{"compound": "Cu(111) (clean) vs. a-SiO2 (4.1 OH nm⁻²)", "system": "initial uptake of (cyclopentadienyl)tris(dimethylamido)hafnium after the inhibitor diethyl sulfide (100 Pa; a full layer wherever it stays), precursor at 10 Pa", "method": "transition-state theory on rev-vdW-DF2//r²SCAN+rVV10 (no better than guessing on published processes)", "remark": "this method missed its lab check on sticking probabilities; first steps on ideal surfaces, not a film's selectivity; one patch of a glass that a learned potential made; the slab has a lower form; this approach missed its lab check on selectivity; uptake on Cu(111) is rough", "log10[uptake rate on Cu(111) / uptake rate on SiO2] at 150 °C": -1.6, "log10[uptake rate on Cu(111) / uptake rate on SiO2] at 250 °C": -2.5, "log10[uptake rate on Cu(111) / uptake rate on SiO2] at 350 °C": -3.1}